Computed values

At the PET-MAD-S 1.6+D3(BJ) (machine-learned potential) level, trigonal S3Se3Sn2Zr in P3m1 (+0.75% uniaxial strain along [11-20]) (remark: without LO-TO splitting) shows a highest-frequency Γ mode without LO–TO splitting of 334 cm⁻¹.